Computed values

compound & space group & method & remark & onset of direct absorption at 1 per μm [eV] & calculated onset above band gap [eV] & onset of direct absorption at 10 per μm [eV] & direct absorption at 589 nm [per μm] & efficiency of an ideal solar cell 0.5 μm thick by direct absorption [%] \\
\hline
BaCu$_2$(AsO$_4$)$_2$ & P2$_1$/c & r2SCAN shifted to the HSE06 gap & - & 4.15 & 0.03 & 4.22 & 0.00 & 0.0 \\
K$_3$AgSe$_2$ & R$\bar{3}$c & r2SCAN+rVV10 shifted to the HSE06 gap & - & 3.52 & 0.54 & 4.00 & 0.00 & 1.2 \\
RbNaNpF$_6$ & P$\bar{3}$1c & r2SCAN shifted to the HSE06 gap & - & 7.76 & 3.54 & 8.07 & 0.00 & 0.0 \\
EuOF & R$\bar{3}$m & r2SCAN shifted to the HSE06 gap & - & 3.52 & 0.21 & 3.76 & 0.00 & 1.1 \\
C$_9$H$_{10}$N$_2$O & P$\bar{1}$ & r2SCAN+rVV10 shifted to the HSE06 gap & - & 3.87 & 0.06 & 3.88 & 0.00 & 0.1 \\
Cm$_2$O$_2$(CO$_3$) & Cmcm & r2SCAN shifted to the HSE06 gap & - & 5.34 & 0.19 & 5.77 & 0.00 & 0.0 \\
M'-ErTaO$_4$ & - & r2SCAN shifted to the HSE06 gap & 4f levels left out & 6.14 & 0.44 & 6.37 & 0.00 & 0.0 \\
C$_9$H$_{11}$NOS & P$\bar{1}$ & r2SCAN+rVV10 shifted to the HSE06 gap & - & 4.38 & 0.09 & 4.53 & 0.00 & 0.0 \\
NaNiGaF$_6$ & P4$_2$nm & r2SCAN+U shifted to the HSE06 gap & - & 6.61 & 0.15 & 8.04 & 0.00 & 0.0 \\
Nd$_2$NiMnO$_6$ & P2$_1$/c & r2SCAN+U shifted to the HSE06 gap & 4f levels left out & 3.36 & 0.50 & 3.40 & 0.00 & 1.6 \\
Ba$_6$ZnRu$_2$O$_{12}$ & C2/m & r2SCAN shifted to the HSE06 gap & - & 2.87 & 0.12 & 2.92 & 0.00 & 6.2 \\
LaMoO$_4$Cl & C2/m & r2SCAN shifted to the HSE06 gap & - & 4.71 & 0.57 & 5.19 & 0.00 & 0.0 \\
Mg5VO6 & C2/m & r2SCAN+U shifted to the HSE06 gap & - & 4.83 & 1.58 & 6.78 & 0.00 & 0.1 \\
superfluorous phase B (Mg$_{10}$Si$_3$O$_{14}$F$_4$) & - & r2SCAN shifted to the HSE06 gap & - & 7.23 & 0.27 & 8.24 & 0.00 & 0.0 \\
F4 Rb1 Ti1 & Cmcm, #63 & r2SCAN+U shifted to the HSE06 gap & - & 5.36 & 1.91 & 5.39 & 0.00 & 0.0 \\
K$_3$Ac$_2$BiS$_6$ & C2/m & r2SCAN+rVV10 shifted to the HSE06 gap & - & 3.96 & 0.15 & 4.10 & 0.00 & 0.0 \\
PtAlTaO6 & P42nm & r2SCAN shifted to the HSE06 gap & - & 3.18 & 0.44 & 4.05 & 0.00 & 2.4 \\
Cs$_5$LiFe$_2$F$_{12}$ & R$\bar{3}$m & r2SCAN+U shifted to the HSE06 gap & - & 5.37 & 0.02 & 6.44 & 0.00 & 0.0 \\
TlGeCl$_2$F & P2$_1$/m & r2SCAN+rVV10 shifted to the HSE06 gap & - & 4.03 & 0.01 & 4.68 & 0.00 & 0.0 \\
TiF$_4$ & P2$_1$/c & r2SCAN+rVV10 shifted to the HSE06 gap & - & 6.95 & 0.10 & 7.14 & 0.00 & 0.0 \\
BaMgS$_2$ & Pmmn & r2SCAN+rVV10 shifted to the HSE06 gap & - & 3.61 & 0.39 & 4.38 & 0.00 & 0.8 \\
C$_2$H$_6$MgO$_6$ & Pbca & r2SCAN+rVV10 shifted to the HSE06 gap & - & 7.17 & 0.24 & 7.54 & 0.00 & 0.0 \\
C$_{16}$H$_{11}$NO$_2$ & P$\bar{1}$ & r2SCAN+rVV10 shifted to the HSE06 gap & - & 3.30 & 0.20 & 3.43 & 0.00 & 2.1 \\
C$_{15}$H$_{18}$INO & P$\bar{1}$ & r2SCAN+rVV10 shifted to the HSE06 gap & - & 4.04 & 0.03 & 4.62 & 0.00 & 0.0 \\